Calculated properties

CsBeBr$_{2}$Cl (Cmc2$_{1}$, no. 36) was studied in PBEsol, where its mean electron effective mass equals 0.37 electron masses.